When YCuZn6 [R-3m] is calculated with r²SCAN, the Vzz(Cu) is 0.27 ×10²¹ V/m², the asymmetry parameter of the electric field gradient at Cu is 0.00, the Cu quadrupolar coupling constant CQ (absolute value) is 1.43 MHz and the maximum copper nuclear quadrupole resonance (NQR) frequency is 0.716 MHz.